Computed values

compound; case; method; remark; log10(R_W(110)/R_Si₃N₄) for uptake at 250 °C; log10(R_W(110)/R_Si₃N₄) for uptake at 400 °C; log10(R_W(110)/R_Si₃N₄) for uptake at 550 °C
bare W(110) versus amorphous Si₃N₄ with surface densities of 4.3 nm⁻² NH₂ and 4.3 nm⁻² NH; "initial uptake of MoCl5 after the inhibitor butyl(dimethylamino)dimethylsilane (100 Pa; a full layer wherever it stays), precursor partial pressure 10 Pa"; transition-state theory on r2SCAN+rVV10 (no better than guessing on published processes); "this method missed its lab check on sticking probabilities; first steps on ideal surfaces, not a film's selectivity; one patch of a glass that a learned potential made; the slab has a lower form; this approach missed its lab check on selectivity; uptake on Si3N4 may be too high; uptake on W(110) is rough"; 0.0; 0.1; 0.5